First-principles data

Al-doped Σ9 (114)[1-10] symmetric tilt grain boundary in bcc W, solute swapped for a W atom 2.1 Å from the plane of the boundary, one per 0.85 nm² of boundary area; r²SCAN (remark: this method missed its lab check); solute segregation energy, referenced to a substitutional site in bulk W (negative values favour segregation): -0.01 eV